rhombohedral AsO<sub>6</sub>SbSc<sub>2</sub> (R3m), +1.6% (10-10) biaxial strain, out-of-plane dimension fixed
functional: HSE06 hybrid DFT
remark: without LO-TO splitting
ω<sub>max</sub>(Γ): 753 cm-1

hexagonal AsBeNa (P6<sub>3</sub>/mmc)
functional: SCAN
heat of formation: -0.52 eV atom⁻¹